At the r²SCAN level, orthorhombic V4MoRu3 (Pmmm) shows an Im ε_inter at ħω = 0.5 eV of 74, an Im ε_inter at ħω = 0.75 eV of 50, an Im ε_inter at ħω = 1 eV of 49, an Im ε_inter at ħω = 1.25 eV of 40, an Im ε_inter at ħω = 1.5 eV of 39 and an Im ε_inter at ħω = 2 eV of 38.

According to r2SCAN+U, orthorhombic Ba2Mn2O5 (Imma) has a calculated band gap of 0.00 eV.

According to r²SCAN, GaCr2V2S8 (Imm2) has an average volume per atom of 18.4 A^3/atom.

According to r²SCAN, Nd2O2(CN2) (P-3m1) has a 5d-projected electron count per Nd site in the occupied bands of 1.2, a barycentre of the filled part of the Nd 5d band referenced to the valence band edge Ev of -2.57 eV, a 2p-projected electron count per C site in the occupied bands of 1.9, a barycentre of the filled part of the C 2p band referenced to the valence band edge Ev of -4.44 eV, a 2p-projected electron count per O site in the occupied bands of 4.8 and a barycentre of the filled part of the O 2p band referenced to the valence band edge Ev of -1.87 eV.